DFT results

BaCaZnGa2GeO8 (Pc)
functional: r²SCAN
density: 4.94 g/cm³
energy above competing phases: 26 meV/atom
cohesive energy: 5.04 eV/atom